{"formula": "0.25 ML O(fcc)/Ir(111)-(2×2)", "case": "surface Ir atom (bonded to H and 9 Ir; 1.2 Å below the adsorbate-free surface's top heavy atom; one of 2 alike) beside intact adsorbed Ta(NMe2)5, 0.98 nm⁻² coverage", "xc": "PBEsol ΔSCF on r2SCAN+rVV10 geometries", "remark": "its lab check passed, but had no case like this; at best metastable, as a reacted form is lower", "Ir 4f7/2 core-level binding energy relative to EF (calibrated against one experimental peak) [eV]": 60.31, "ΔBE(Ir 4f7/2) vs. the substrate peak [eV]": -0.49}